{"formula": "ordered SnTe0.25Se0.75", "sg": "Pm, no. 6", "xc": "r2SCAN+rVV10", "n(Sn 5s) per atom summed over filled states": 1.9, "mean energy of the filled tin 5s states measured from the Fermi level [eV]": -6.49, "n(Sn 5p) per atom summed over filled states": 1.8, "n(Te 5s) per atom summed over filled states": 1.8, "mean energy of the filled tellurium 5s states measured from the Fermi level [eV]": -11.88, "n(Te 5p) per atom summed over filled states": 4.3}
{"formula": "Zr2CuGe2", "sg": "C2/m", "xc": "DFT (r2SCAN)", "remark": "metallic, and in good metals electrons carry most of the heat", "electronic thermal conductivity from the Wiedemann–Franz law at 300 K [W/m-K]": 18, "B/G": 1.74, "longitudinal speed of sound [km/s]": 5.74, "transverse wave speed cT [km/s]": 3.27, "mean sound velocity vm [km/s]": 3.64, "θD [K]": 419, "glass limit of κ_lat [W/m-K]": 1.0}